| crystal | symmetry | theory | result |
|---|---|---|---|
| orthorhombic La5Ni | Cmcm | r²SCAN | Drude plasma frequency 1.58 eV; root-mean-square Fermi velocity 1.87 ×10⁵ m/s; ρλ 39.5 ×10⁻¹⁶ Ω m²; lowest free-carrier plasma energy 1.23 eV; max. plasma freq. 1.84 eV; resistivity–mean free path product along the best axis 30.3 ×10⁻¹⁶ Ω m² |
| NaReF8 | P4/nmm | r²SCAN shifted to the HSE06 gap | ordinary refractive index at 589 nm 1.78; refractive index n in the crystallographic c direction at λ = 589 nm 1.72 |
| Sc2NiAg | P4/mmm | r²SCAN | optical reflectivity R at 450 nm 36 %; optical reflectivity R at 550 nm 34 %; optical reflectivity R at 633 nm 41 %; optical reflectivity R at 650 nm 44 % |
| hexagonal BaPt2Zn3 | P6/mmm | r²SCAN | Drude plasma frequency 5.42 eV; root-mean-square Fermi velocity 7.61 ×10⁵ m/s; ρλ 13.9 ×10⁻¹⁶ Ω m²; lowest free-carrier plasma energy 4.28 eV; max. plasma freq. 7.18 eV; resistivity–mean free path product along the best axis 8.26 ×10⁻¹⁶ Ω m² |
| monoclinic Na2ThTe3 | C2/m | r²SCAN+rVV10 shifted to the HSE06 gap | long-wavelength limit of the optical refractive index n∞ 2.58; ε_inf 6.68; real part of the complex refractive index at 589 nm 2.92; optical birefringence (λ → ∞) 0.119; double refraction for 589 nm light 0.195; photon energy at which the direct absorption coefficient reaches 1 μm⁻¹ 2.68 eV |
| PbFeO3 | R-3 | r²SCAN+U | net magnetic moment μ 0.82 μB per atom |
| Pb(SeH)I | P63mc | r²SCAN+rVV10 | ⟨q_Bader⟩(Pb) 1.03 e; ⟨q_Bader⟩(H) -0.02 e; ⟨q_Bader⟩(Se) -0.44 e; ⟨q_Bader⟩(I) -0.56 e |
| rhombohedral AIS | R-3m | r²SCAN | minimum silver–sulfur bond distance d_min 2.35 angstrom; minimum indium–sulfur bond distance d_min 2.62 angstrom |
| monoclinic PtCu5Zn4 | C2/m | r²SCAN | bandwidth of hyperbolic dispersion 0.00 eV; ⟨ε2^inter⟩ (800–2500 nm) 37 |
| hexagonal Y3Mg3PdAg2 | P-62m | r²SCAN | unscreened free-electron (Drude) plasma energy 3.69 eV; minimum Drude plasma frequency over polarization directions 3.01 eV; energy of the lowest plasmon mode 10.90 eV; −ε1/ε2 at 633 nm 0.73; solar-weighted absorptance of an optically thick sample 34 %; T_lum (film thickness 10 nm) 37 % |
| orthorhombic La3PSe2 | Immm | r²SCAN+rVV10 | Im ε_inter at ħω = 3 eV 4.0; Im ε_inter at ħω = 5 eV 7.0 |
| tetragonal Ba4InTe5 | I4 | r²SCAN+rVV10 shifted to the HSE06 gap | computed E_onset − Eg 0.13 eV; photon energy at which the direct absorption coefficient reaches 10 μm⁻¹ 0.59 eV; linear absorption coefficient (direct transitions, 589 nm) 7.8 per μm; ideal solar cell efficiency η (thickness L = 0.5 μm, direct absorption) 7.8 % |